DFT results

Within r2SCAN+rVV10, the (010) surface of Li$_{2}$HgCl$_{4}$ [Cmmm] (remark: about 0.6 eV less on a face of like energy) is found to have a semilocal electron affinity χ = E$_{vac}$ − E$_{C}$ of 4.20 eV and an IE (semilocal DFT) of 6.98 eV. The (100) surface of ordered Cs$_{0.5}$K$_{1.5}$SiAs$_{2}$ [Cm] was studied in r2SCAN+rVV10 (remark: from the mean of two faces 0.7 eV apart), where its semilocal electron affinity χ = E$_{vac}$ − E$_{C}$ equals 1.22 eV and its IE (semilocal DFT) equals 2.48 eV.